bare TiN(100) slab, bis(cyclopentadienyl)ruthenium adsorbed on a full inhibitor layer of aniline (bound by aniline → C6H6N* + ½ H2; 4.5 per nm²), 1.78 nm² cell by r2SCAN+rVV10 (remark: its electronic state is in doubt) => minimum interatomic distance between Ru of the adsorbed molecule and H of the inhibitor layer 3.14 Å, height of the precursor Ru atom above the topmost heavy atom of the undisturbed layer 3.5 Å, sum of the Bader net atomic charges over the adsorbed molecule 0.01 e
layered hexagonal (held flat) AlN with Zn on 8.33% of the cation sites and Si on 8.33% of the cation sites, clamped to the wurtzite phase's (0001) plane at -2% biaxial strain, one quasi-random Al40Zn4Si4N48 cell by DFT-r2SCAN (remark: not checked against measurements) => relative energy (wurtzite film = 0) 610.4 meV per formula unit
CH4 adsorbed on W(110), with half a layer of O in threefold hollows (2×1), coverage 0.88 per nm², intact by vdW-DF2 (remark: not checked against measurements) => adsorption energy (negative if bound) -0.16 eV
the gas-phase reaction SiMe2(OMe)2 + H2O → SiMe(OH)(OMe)2 + CH4 by ωB97M-V//PBE0-D3(BJ) (remark: not checked against measurements; the barrier from the reactants' complex may be much higher) => enthalpy of activation, ΔH‡, at T = 298 K for a single step, with separated reactants as the zero of enthalpy 170.9 kJ/mol, apparent Gibbs free energy barrier of the single step at 298 K and 1 bar, relative to infinitely separated reactants 222 kJ/mol, apparent Gibbs free energy barrier of the single step at 500 K and 1 bar, relative to infinitely separated reactants 256 kJ/mol, apparent Gibbs free energy barrier of the single step at 700 K and 1 bar, relative to infinitely separated reactants 288 kJ/mol
beta-Si3N4, Au_{Si} defect, net spin 1 μB at charge 0 and 0 μB at charge -1 by DFT-r2SCAN (remark: the spin is unsure; such energies were too low in their lab check) => classical (Franck-Condon) emission energy for radiative electron capture at charge 0 3.57 eV, vertical optical ionization energy, electron to the conduction band, initial charge state -1 4.65 eV, photon energy of vertical emission on hole capture at charge -1, if radiative 0.33 eV, vertical optical transition energy for hole ionization at q = 0 1.42 eV
amorphous InGaZnO4 (cooled at 270 K/ps), O atom (bonded to 2 Ga and 1 Zn; 3.04 Å from the defect) at an O vacancy (charge 0; the missing O was bonded to 2 In and 1 Ga; nearest metals In at 1.7 Å, In at 2.1 Å, Ga at 2.4 Å, Ga at 3.1 Å and Ga at 3.4 Å) by DFT-r2SCAN (remark: such values missed their lab check; a learned potential made the glass; the structure isn't a minimum in HSE06) => NQCC C_Q for ¹⁷O 4.34 MHz, ηQ 0.72
NiSb2 (Pnnm), r2SCAN structure, axes c < a < b by PBEsol + Boltzmann transport with a constant mean free path (remark: the same calculation in r2SCAN missed its lab check; the mean Hall coefficient's sign depends on the scattering that is assumed) => ordinary Hall coefficient R0 at 295 K in a weak field parallel to a (negative for electron-like carriers) -0.570 ×10⁻¹⁰ m³/C, low-field ordinary Hall constant at 295 K for a field applied along the b direction (positive if hole-like) 1.33 ×10⁻¹⁰ m³/C, ordinary part of the weak-field Hall coefficient at 295 K for H//c (RH < 0 if electron-like) -1.42 ×10⁻¹⁰ m³/C, directional mean of the ordinary Hall coefficient for ωcτ ≪ 1 at 295 K (RH < 0 for electrons) -0.220 ×10⁻¹⁰ m³/C
hexagonal La2O3 (P-3m1), Mo on La's site by r2SCAN with HSE06 band edges => most positive stable charge 3 e
ZrCl4 on the GaN(0001) surface with 3/4 ML NH2 and 1/4 ML NH3 on the top Ga atoms, coverage 0.95 per nm², intact by r2SCAN+rVV10 (remark: the slab has an unscreened polarization field) => closest bonding distance of adsorbate Zr to surface N 2.32 Å, d_min(H···Cl) for N-H···Cl hydrogen bonds donated by the surface 2.21 Å, largest change in d(Zr–Cl) from the free to the adsorbed molecule 0.202 Å
bcc Nb(110) / bcc Mo(110) junction, listed from the bottom up, strained by up to 2.4%, close-packed rows parallel by DFT-PBEsol (remark: the same calculation in r2SCAN missed its lab check; an idealized interface) => interfacial work of adhesion, Mo overlayer on Nb 5.79 J/m^2
bare Mo(110), reaction BuCN → C5H8N* + H* (by C-H scission; BuCN = pentanenitrile), 1.12 nm² cell by RPBE//r2SCAN+rVV10 (remark: r2SCAN+rVV10 missed its lab check on barriers) => activation barrier relative to the adsorbed state 1.07 eV, transition-state energy relative to the separated reactants -0.93 eV
aqueous cleavage of the Si-N bond of Si(NH2)3-N(SiH3)2 (a cluster model of silicon nitride) by NH2OH (by its O), 3 further explicit waters, etchant at 1 mol/L, associative path by LC-ωPBE-D3(BJ)/SMD//B3LYP-D4 (remark: this method missed its lab check) => Gibbs free energy of the reactant complex relative to the separated reactants at 25 °C 19.0 kJ/mol, ΔG_TS1 relative to the sum of the isolated reactants (Si–O bond making, T = 25 °C) 68.6 kJ/mol, Gibbs energy change from the separated reactants to the first intermediate (adduct) at 25 °C -0.6 kJ/mol, relative Gibbs energy of TS2 (hydrogen transfer, 25 °C, separated reactants as zero) 29.4 kJ/mol, ΔG(IM2) relative to isolated reactants (adduct, T = 25 °C) 27.4 kJ/mol, TS3 free energy referenced to the free reactants (Si-O bond making, 25 °C) 64.6 kJ/mol
rutile TiO2 codoped with 2 Sc_Ti and 2 Cl_O per 8 f.u., lowest arrangement found, stress-free, space group Imma, the ideal rutile cell's axes a ≤ b, single domain at 0 K and fixed strain by r2SCAN+rVV10 with PBEsol's Born charges and ε∞ (remark: this method missed its lab check; functionals disagree over twofold along one direction; undoped rutile TiO2 comes out much too soft) => lowest principal static dielectric constant 47.4, middle eigenvalue of the static dielectric tensor 69.0, highest principal value of the static permittivity tensor 217
Pca21-phase Hf0.5Zr0.5O2 with silicon on 3.12% of its cation sites and charge-uncompensated vacancies on 3.12% of its O sites, stress-free, one quasi-random Zr16Hf15SiO62 cell by r2SCAN+rVV10 (remark: not checked against measurements) => unit-cell edge length a 5.252 Å, cell parameter b 5.020 Å, lattice constant c 5.067 Å
pristine CoSi2(111) terminated by a complete Si–Co–Si triple layer, C atom (bonded to H, N and C, and to Si of the surface) of intact adsorbed pyrrole, coverage 0.91 per nm² by r2SCAN ΔSCF on r2SCAN+rVV10 geometries (remark: its lab check passed, but had no case like this) => C 1s core-level binding energy relative to EF (calibrated against one experimental peak) 285.42 eV
gaseous BHFCl, name: chlorofluoroborane by PBE0-D3(BJ)//ωB97X-D3(BJ) (remark: not checked against measurements; the ion is at best metastable) => EA_adiab -0.16 eV, vertical detachment energy (VDE) of the anion 1.00 eV
Si-N bond scission by aqueous HF in Si(NH2)2F-NHSiH3 (a model cluster for Si3N4), 6 further explicit waters, etchant at 1 mol/L, associative path by ωB97M-V/C-PCM//B3LYP-D4 (remark: this method missed its lab check; in ωB97M-V/SMD it lies below a neighboring minimum, so is no barrier from that side) => relative Gibbs energy of the third transition state (hydrogen transfer, 25 °C, separated reactants = 0) -0.6 kJ/mol, G(TS4) − G(separated reactants) at 25 °C (TS4 involving 2 H transfers) -17.7 kJ/mol
hydroxylated monoclinic ZrO2 (-111) surface with a bridging OH density of 4.5 nm⁻², reaction HfI4 → HfI3* + I*, 1.33 nm² cell, gas at 10 Pa by transition-state theory on r2SCAN+rVV10 (remark: this method missed its lab check on sticking probabilities; includes a rearrangement of the surface) => Arrhenius activation energy of the reaction from the adsorbed state at 250 °C 0.47 eV, lg(A/s⁻¹) for the forward reaction of the adsorbed reactant, T = 250 °C 12.4, decadic logarithm of the rate coefficient in s⁻¹ for reaction out of the adsorbed state at 250 °C 7.8, log₁₀ of the forward reaction rate per surface site (s⁻¹) at 250 °C, back reaction ignored 3.9
initially bare Si(100), with buckled dimers (p(2×2)), after adsorbing 6.8 HBr per nm², 1.18 nm² cell by r2SCAN+rVV10 (remark: a rebuilt layer, which a real surface needn't reach) => N_broken (back bonds, per cell) 4
F⁻ + CFBrI⁺ ion-pair channel of gas-phase CF2BrI under electron impact by r2SCAN-D4//ωB97X-D3(BJ) (remark: not checked against measurements) => thermodynamic energy threshold E_thr at 0 K 9.21 eV
CH3C(ads) → CH3(ads) + C(ads) on θ-CuAl2(001) with Al termination by r2SCAN+rVV10//rev-vdW-DF2 (remark: the same calculation in rev-vdW-DF2 missed its lab check) => barrier height from the adsorbed reactant to the transition state 2.06 eV
hfac ligand loss on Ir(111) (IrO(hfac)* → IrO* + hfac*), hfac: hexafluoroacetylacetonate by harmonic transition-state theory on RPBE//rev-vdW-DF2 => log₁₀ of the forward rate constant kf (s⁻¹) at 200 °C 13.0, log₁₀ of the forward rate constant kf (s⁻¹) at 300 °C 13.1, log₁₀ of the forward rate constant kf (s⁻¹) at 400 °C 13.1, log10 kb (s⁻¹ per site, unit coverages) at 300 °C 4.2
third transition state in the aqueous cleavage of the Si-C bond of Si(NH2)3-CH2SiH3 (a cluster model of SiCN) by acid hydrolysis with H3O⁺, 3 further explicit waters, etchant at 1 mol/L, associative path; at this point: Si-C breaks and H transfer by B3LYP-D4/C-PCM => interatomic distance r(Si-C) for the bond to the departing group 2.749 Å, absolute value of the imaginary frequency 774 cm-1
Ir_Al in NiAl(110) (top surface layer, Al/Ni-terminated) by rev-vdW-DF2 (remark: this method missed its lab check on pure metals) => substitution energy E_sub (Ir on the Al site, elemental solid reference states) 1.74 eV, segregation energy E_seg with respect to the same type of site at a depth of 4.2 Å (negative if this site is favoured) 0.37 eV